{"formula": "In3GaSb4", "sg": "I-42m, No. 121", "case": "B at the Ga position, 1-in-4 replacement", "xc": "HSE06", "calculated largest spacing between adjacent energy levels near the Fermi level [eV]": 0.378, "calculated highest occupied to lowest unoccupied eigenvalue gap [eV]": 0.378}
{"formula": "CaPdSeO6", "sg": "P312, No. 149", "xc": "HSE06", "calculated VBM–CBM gap [eV]": 3.56}